First-principles data

ZrTa (Cmmm) by r2SCAN+SOC (remark: without LO-TO splitting) -> maximum zone-center phonon frequency (no LO-TO splitting) 126 cm^-1
SrZn5 (P6/mmm), using the LaZn5 cell parameters by PBEsol -> average nearest-neighbor distance ⟨dNN⟩ 2.686 angstrom, mean Sr-site bond distance (CN = 18) 3.297 angstrom
Zr2TiMoSi8 (P2) by PET-OMat-S (machine-learned potential) -> frequency of the lowest Γ-point optical mode (negative values denote imaginary frequencies) 158.1 cm^-1
TaWSe4 (P-6m2), under biaxial strain of +1.5% in the (0001) plane, other dimensions fixed by PBE+D3(BJ) -> average nearest-neighbor distance ⟨dNN⟩ 2.577 angstrom, shortest Ta–X distance (X in the first shell) 2.593 angstrom, first-shell Ta bond distance (max.) 2.593 angstrom
cubic RbPbBr3 (Pm-3m), at 2 GPa by GW (G0W0@LDA) -> calculated band-gap energy 2.35 eV
ScTaMgAs (Pmmn) by PET-OMAD-S (machine-learned potential) (remark: without LO-TO splitting) -> maximum zone-center phonon frequency (no LO-TO splitting) 286 cm^-1
HfVSi2 (Pmn2_1) by PET-OMat-S (machine-learned potential) -> cell volume per atom 15.1 Å3/atom
Fe2CoPd2Ni (Amm2), +1.5% [010] uniaxial strain by PBE -> net magnetization 1.49 μ_B/atom